According to rev-vdW-DF2, 2,2,6,6-tetramethyl-3,5-heptanedione (enol) adsorbed on TiN(111), with a full layer of O in the places of the next N (undissociated, 0.68 molecules/nm²) (remark: an idealized termination; a bond of the surface opens) has a min. d(O–Ti), adsorbate O to surface Ti of 1.96 angstrom.